Simulation summary

- Rb₂NiC₂ in P3̄m1, no. 164: r2SCAN+rVV10 shear modulus 16 GPa, Young's modulus 42.1 GPa
- GdHg2Cd in Fm-3m: DFT-r2SCAN shear modulus 21 GPa, Young's modulus 57 GPa
- Na₂Mn₂OS₂ in I4/mmm, no. 139: r2SCAN+rVV10 density 3.34 g/cm³, energy above competing phases 14 meV/atom, cohesive energy 4.04 eV/atom
- Li₂SiSe₃ in Cmc2₁, no. 36: DFT-PBE energy of formation -0.88 eV/atom
- CsBaBr₃ in Pnma, no. 62: DFT-r2SCAN volume 41.8 Å³/atom
- NdFeNi3B in P6/mmm: DFT-r2SCAN volume 13.0 Å³/atom
- Hf₃PtN in Pm3̄m, no. 221: DFT-PBE net moment 0.00 μB/atom
- Ca₂IrH₅ in I4mm, no. 107: DFT-r2SCAN energy of formation -0.72 eV/atom
- LaMn2TaO6 in P21: r2SCAN+U volume 12.4 Å³/atom
- Na₄Sn₅Bi₃ in R3m, no. 160: DFT-r2SCAN volume 32.9 Å³/atom
- ZrTi5Sb2 in P-4m2: DFT-PBE energy of formation -0.36 eV/atom
- TlYSe₂ in R3̄m, no. 166: r2SCAN+rVV10 energy of formation -1.61 eV/atom